Computed values

Q: What does ωB97X-D3(BJ) give for gaseous As(NEt2)2(OH)⁺ (doublet, cation of: bis(diethylamino)(hydroxy)arsine)?
A: The highest Hirshfeld spin population on one diethylamido ligand is 0.93 and the Hirshfeld spin population on the hydroxo ligand is 0.00.